crystal & symmetry & functional & remark & result \\
\hline
+0.5%-strained InP with Cd doping of 1×10¹⁵ cm⁻³ & - & VASP (r2SCAN) & the next with an even envelope & energy splitting to the next level 23.5 meV \\
Sr$_{2}$SCl$_{2}$ & P-3m1, No. 164 & r2SCAN+rVV10 & - & ρ$_{calc}$ 3.28 g/cc; formation energy ΔE$_{cp}$ relative to the most competing phases 56 meV/atom; cohesive energy 4.62 eV/atom \\